| formula | system | method | remark | result |
|---|---|---|---|---|
| an extra N atom in amorphous Ti37Al27C36 | in one cell, at the most stable site, with nearby atoms Al 1.93, Ti 2.08, Ti 2.10, Ti 2.17, Ti 2.24, Ti 2.25 Å away, without zero-point energy | PBEsol on rescaled r2SCAN geometries | not checked against measurements; a learned potential made the glass | solution energy at the most stable site (per atom, from N2 gas) -2.46 eV |
| an extra H atom in amorphous Pd78Cu6Si16 | in one cell, at the most stable site, with nearby atoms Pd 1.81, Pd 1.83, Pd 1.86, Pd 2.23 Å away, without zero-point energy | PBEsol on rescaled r2SCAN geometries | the same calculation in r2SCAN missed its lab check on diffusion barriers; a lowest site has an imaginary mode, so a lower one may exist; a learned potential made the glass | solution energy at the most stable site (per atom, from H2 gas) -0.33 eV |
| one chlorine atom introduced into the amorphous Ta₂N structure | single cell, lowest-energy site, Ta neighbors at 2.44, 2.46, 2.50 and 2.72 Å, no ZPE | RPBE on rescaled r2SCAN geometries | not checked against measurements; a cell of the glass isn't fully settled; a learned potential made the glass | solution energy at the most stable site (per atom, from Cl2 gas) -0.32 eV |
| one nitrogen atom introduced into the amorphous WN structure | in one cell, at the most stable site, with nearby atoms W 2.00, W 2.09, W 2.17, W 2.23, W 2.33 Å away, without zero-point energy | r2SCAN | not checked against measurements; a cell of the glass isn't fully settled; a learned potential made the glass | solution energy at the most stable site (per atom, from N2 gas) -0.64 eV |